DFT results

Compound & Symmetry & Theory & zz component of the V electric-field-gradient tensor in its principal axis system [×10²¹ V/m²] & η$_Q$(V) & V NQCC (absolute value) [MHz] & Highest zero-field quadrupole resonance frequency of the V nuclei [MHz] \\
\hline
Ga3 Pt12 V1 & P4/mmm, tetragonal & r²SCAN & -2.56 & 0.00 & 3.22 & 0.690 \\